Calculated properties

Rb2ZrAs2 in Ibam by r²SCAN+rVV10 → hole effective mass along the c axis 0.21 m_0, hole effective mass along b 1.1 m_0, m*h,a 7.5 m_0
C₁₆H₁₀F₁₀KNO in P1̄, triclinic by r²SCAN+rVV10 → hole effective mass along a direction 9° from [101̄] 27 m_0
CuBaKBr₄ in P2₁/m, monoclinic by r²SCAN+rVV10 → hole effective mass along b 1.1 m_0, hole effective mass at 5° from the normal to the bc plane 21 m_0, valence-band hole effective mass at an angle of 5° to c 36 m_0
SnSrSe₃ in Pnma, orthorhombic by r²SCAN+rVV10 → hole effective mass along b 0.44 m_0, m*h,a 0.67 m_0, hole effective mass along the c axis 4.6 m_0
PbFrF₅ in Imma, orthorhombic by r2SCAN meta-GGA → hole effective mass along b 2.0 m_0, hole effective mass along the c axis 2.2 m_0, m*h,a 4.9 m_0
C14H15NO2S2 in P21 by r²SCAN+rVV10 → hole effective mass along b 8.0 m_0, effective hole mass along a direction 5° from the a axis 45 m_0
C₁₅H₁₁ClLiN₃O₄ in P1̄, triclinic by r²SCAN+rVV10 → hole mass 12° off the (010) normal 4.5 m_0, hole effective mass along a direction 4° from [101] 9.1 m_0
W(PO4)2 in P-3m1 by r²SCAN+rVV10 → effective hole mass parallel to the ab plane 12 m_0, hole effective mass along the c axis 9.7 m_0